Simulation summary

polar-face SiO2/4H-SiC interface model 2, mean line of the regular Si atoms inside the 4H-SiC in a stack by PBEsol on HSE06 geometries (remark: one small model of the interface; the frozen core made Si's shifts 12% too large in test molecules) -> standard deviation over atoms of the initial-state Si 2p shift 0.13 eV
HfO2/nitrided-SiO2 gate stack on Si(001), mean line of the regular Si atoms inside the Si in a stack by PBEsol on HSE06 geometries (remark: one small model of the interface; the frozen core made Si's shifts 12% too large in test molecules) -> standard deviation over atoms of the initial-state Si 2p shift 0.08 eV